First-principles data

Ti$_3$Sc$_2$N$_4$ [P$\bar{3}$m1, #164], constrained to the Sc$_2$Hf$_3$N$_4$ lattice
functional: DFT-PBEsol
remark: doubtful
electronic density of states near the Fermi level (within about 0.2 eV): 0.517 states/eV per atom

Ti$_2$N [P$\bar{3}$m1, #164]
functional: DFT (r2SCAN)
electronic density of states near the Fermi level (within about 0.2 eV): 0.949 states/eV per atom
mean Fermi velocity ⟨v$_F$⟩: 2.356 10⁵ m/s